| Crystal | Space group | Functional | Energy of formation [eV per atom] | experiment |
|---|---|---|---|---|
| Mg1 Pt1 Sn1 | R-3m | r²SCAN | -0.7 | - |
| F1 N1 O2 Th2 | Pmmn | r²SCAN | -3.6 | - |
| Tc1 Ti4 | Pmmn | r²SCAN | -0.2 | - |
| Cr3 O12 Rb1 Tl2 | C2/m | r²SCAN | -1.6 | - |
| C1 Li1 Y1 | P-6m2 | HSE | 0.2 | - |
| P1 Ru1 Se1 | P2_1/c | r²SCAN | -0.7 | - |
| Cs2 H4 Zn1 | Pnma | r²SCAN+rVV10 | -0.4 | - |
| mercury indium selenide | I-42m | r²SCAN | -0.6 | - |
| Pb1 Pd1 | Pm-3m | GGA-PBEsol | -0.1 | - |
| H3 Li2 Rh1 | I4/mmm | r²SCAN+rVV10 | -0.4 | - |
| ThMoB4 | Cmmm | r²SCAN | -0.6 | - |
| Pd1 Si1 Sr1 | P2_13 | r²SCAN | -0.8 | - |
| Ga1 O3 Rh1 | R3m | r²SCAN | -1.5 | - |
| SnO | P21/c | optB86b-vdW | -1.4 | SnO (P4/nmm): formation enthalpy -280.3 kJ/mol (298 K) |
| B2 Nd1 Pt6 | P6/mmm | r²SCAN+rVV10 | -0.7 | - |
| Bi1 O6 Pb3 Rb3 | R3 | r²SCAN | -1.3 | - |
| AlSeBr | Pca21 | r²SCAN+rVV10 | -1.1 | - |
| Li3Cu2P2 | R-3m | r²SCAN | -0.5 | - |
| P1 V1 W1 | Pnma | r²SCAN | -0.5 | - |
| Au1 Li1 Pd1 Zn1 | F-43m | r²SCAN | -0.5 | - |
| Hf1 Sn1 | P2_13 | GGA-PBEsol | -0.3 | - |
| Ca2 Cd1 O6 W1 | R3 | r²SCAN | -2.6 | - |
| OsIrBeB2 | P4/nmm | r²SCAN | -0.3 | - |
| F1 Na2 Pd1 | R-3m | r²SCAN | -1.4 | - |